Calculated properties

Formula; Space group; Theory; Remark; Result
rubidium potassium neptunium oxide RbKNpO₄; I4mm; DFT-r2SCAN; -; magnetic moment 0.00 μB per atom
lanthanum titanium platinum silicide La₂TiPt₄Si₃; P4̄m2; DFT-r2SCAN; -; "states at the Fermi level per eV per atom of its element (La 5d) 0.61; states at the Fermi level per eV per atom of its element (La 4f) 0.086; states at the Fermi level per eV per atom of its element (Ti 3d) 1.33; states at the Fermi level per eV per atom of its element (Pt 5d) 0.24; states at the Fermi level per eV per atom of its element (Si 3p) 0.31"
C₁₁H₉NO₄; P1̄; r2SCAN+rVV10; -; "nearest neighbours (H–N) 1.01 Å; nearest neighbours (H–O) 1.01 Å; nearest neighbours (C–H) 1.08 Å; nearest neighbours (C–O) 1.23 Å; nearest neighbours (C–N) 1.36 Å; nearest neighbours (C–C) 1.38 Å"
Y-Rh-Au compound YRhAu₂; P4/mmm; DFT-r2SCAN; -; bulk modulus 142 GPa
zinc manganese nitride ZnMnN; R3m; DFT-r2SCAN; -; "electrons per atom (filled shells, Zn 3d) 9.9; band centre from the Fermi level (filled shells, Zn 3d) -7.43 eV; electrons per atom (filled shells, Mn 3d) 5.5; band centre from the Fermi level (filled shells, Mn 3d) -3.10 eV; electrons per atom (filled shells, N 2p) 4.3; band centre from the Fermi level (filled shells, N 2p) -4.54 eV"
Nb2PdSe4S2; C2/m; r2SCAN+rVV10; -; "reflectance (450 nm) 39 %; reflectance (550 nm) 37 %; reflectance (633 nm) 36 %; reflectance (650 nm) 36 %"
Pd₇InAs₂Te₂; I4/mmm; DFT-r2SCAN; -; "field gradient Vzz (As) -9.03 ×10²¹ V/m²; field gradient's asymmetry (As) 0.00; quadrupole coupling size (As) 67.9 MHz; highest NQR line (As) 34.0 MHz; field gradient Vzz (Te) -15.8 ×10²¹ V/m²; field gradient's asymmetry (Te) 0.00"
barium iron chloride Ba₂FeCl₆; P2₁/c; r2SCAN+U+rVV10 shifted to the HSE06 gap; -; "onset of direct absorption at 1 per μm 4.80 eV; calculated onset above band gap 0.84 eV; onset of direct absorption at 10 per μm 5.83 eV; direct absorption at 589 nm 0.00 per μm; efficiency of an ideal solar cell 0.5 μm thick by direct absorption 0.0 %"
FrP₂IO₈; C2/m; DFT-r2SCAN; -; "energy above hull 25 meV/atom; density 4.40 g/cm³; formation energy with spin-orbit coupling -1.661 eV/atom"
Pt5Si; C2/m; DFT-r2SCAN; -; bulk modulus 199 GPa
thallium bismuth cadmium fluoride TlBiCdF₆; P3̄1c; DFT-r2SCAN; -; volume 20.0 Å³ per atom
Ho-Hg compound HoHg₂; P6/mmm; DFT-r2SCAN; metallic, and in good metals electrons carry most of the heat; "bulk over shear modulus 2.26; longitudinal sound speed 3.01 km/s; transverse sound speed 1.59 km/s; mean sound speed 1.78 km/s; Debye temperature 185 K; minimum lattice thermal conductivity 0.42 W/(m K)"
manganese iron arsenide Mn₃FeAs₂; Ibam; DFT-r2SCAN; -; states at the Fermi level 0.31 per eV per atom
Sr2SnGeTe4; P2/m; r2SCAN+rVV10; -; distance to the next valence band 0.63 eV
silver nickel telluride AgNiTe; F4̄3m; DFT-r2SCAN; -; "reflectance (450 nm) 53 %; reflectance (550 nm) 36 %; reflectance (633 nm) 26 %; reflectance (650 nm) 25 %"
CsAlPo₂; C2/c; r2SCAN+rVV10 shifted to the HSE06 gap; -; "calculated onset above band gap 0.29 eV; onset of direct absorption at 10 per μm 2.89 eV; direct absorption at 589 nm 0.00 per μm; efficiency of an ideal solar cell 0.5 μm thick by direct absorption 10.5 %"
gold(I) chloride; P4₂/ncm; r2SCAN+rVV10 shifted to the HSE06 gap; -; "onset of direct absorption at 1 per μm 3.26 eV; calculated onset above band gap 0.34 eV; onset of direct absorption at 10 per μm 3.92 eV; direct absorption at 589 nm 0.00 per μm; efficiency of an ideal solar cell 0.5 μm thick by direct absorption 3.2 %"
B19 TiAu martensite; -; DFT-r2SCAN; -; formation energy -0.48 eV per atom
francium lithium cerium chloride Fr₂LiCeCl₆; Fm3̄m; r2SCAN+U; -; formation energy -2.42 eV per atom
C₁₁H₁₈INO; P1̄; r2SCAN+rVV10; -; "energy above hull 127 meV/atom; cohesive energy 4.44 eV/atom; density 1.75 g/cm³; formation energy with spin-orbit coupling -0.187 eV/atom"
barium copper antimonide BaCuSb; P6₃/mmc; r2SCAN+rVV10; -; "field gradient Vzz (Ba) -4.14 ×10²¹ V/m²; field gradient's asymmetry (Ba) 0.00; quadrupole coupling size (Ba) 23.6 MHz; highest NQR line (Ba) 11.8 MHz; field gradient Vzz (Cu) 9.07 ×10²¹ V/m²; field gradient's asymmetry (Cu) 0.00"
Ca-Ag-In compound CaAg₂In; Fm3̄m; DFT-r2SCAN; -; "permittivity at 633 nm (ε1) -18; permittivity at 633 nm (ε2) 13"
C₁₂H₉Cl₃N₂Sn; P1̄; DFT-r2SCAN; -; r2SCAN gap without the coupling 1.86 eV
Ba-Pt-Bi compound Ba₃Pt₂Bi₃; Cmcm; r2SCAN+rVV10; -; "plasma frequency 2.41 eV; rms Fermi velocity 4.49 ×10⁵ m/s; resistivity times mean free path 39.4 ×10⁻¹⁶ Ω m²; lowest plasma frequency 2.01 eV; highest plasma frequency 2.90 eV; resistivity times mean free path along best axis 28.3 ×10⁻¹⁶ Ω m²"
gadolinium nickel borocarbide; I4/mmm; DFT-r2SCAN; -; "states at the Fermi level per eV per atom of its element (Gd 5d) 0.46; states at the Fermi level per eV per atom of its element (Gd 4f) 0.042; states at the Fermi level per eV per atom of its element (Ni 3d) 0.57; states at the Fermi level per eV per atom of its element (B 2p) 0.21; states at the Fermi level per eV per atom of its element (C 2p) 0.091"
GaAl3N4; Cm; DFT-r2SCAN; -; "gap slope with pressure 39.6 meV/GPa; calculated gap slope with log volume -8.23 eV; calculated least direct gap slope with log volume -8.23 eV; hydrostatic bulk modulus 208 GPa"
Mg-Ru-Zn compound Mg₆RuZn₁₂; R3̄; DFT-r2SCAN; -; "interband ε2 (0.5 eV) 122; interband ε2 (0.75 eV) 78; interband ε2 (1 eV) 64; interband ε2 (1.25 eV) 51; interband ε2 (1.5 eV) 40; interband ε2 (2 eV) 24"
lanthanum iron gallium boride LaFe₂Ga₂B; P4/mmm; r2SCAN with spin–orbit coupling; -; "orbital moments (spins along c, Fe) 0.037 μB; orbital moments (spins along [110], Fe) 0.051 μB"
La-Sc-Ni-Ga compound LaScNi₂Ga₂; P3̄m1; DFT-r2SCAN; -; "electrons per atom (filled shells, Ni 3d) 8.8; band centre from the Fermi level (filled shells, Ni 3d) -1.81 eV; electrons per atom (filled shells, Ga 4s) 1.3; band centre from the Fermi level (filled shells, Ga 4s) -6.54 eV; electrons per atom (filled shells, Ga 4p) 2.5; band centre from the Fermi level (filled shells, Ga 4p) -2.26 eV"
Eu-Sn compound EuSn₃; Pm3̄m; DFT-r2SCAN; -; mean interband ε2 from 800 to 2500 nm 80
KSrPSe₄; P2₁/m; r2SCAN+rVV10; -; "hole mass (along b) 0.33 m_e; hole mass (at 11° from c) 5.8 m_e; hole mass (at 11° from the normal to the bc plane) 16 m_e"
Mg3Sb; I4/mmm; DFT-r2SCAN; -; "interband ε2 (0.5 eV) 53; interband ε2 (0.75 eV) 37; interband ε2 (1 eV) 24; interband ε2 (1.25 eV) 32; interband ε2 (1.5 eV) 40; interband ε2 (2 eV) 25"